Computed values

Compound  Method  Remark  Migration barrier of the Ag vacancy [eV]  Migration barrier of the Ag self-interstitial [eV]
Ag self-diffusion in bulk fcc Ag  r²SCAN  this method missed its lab check  0.61  0.07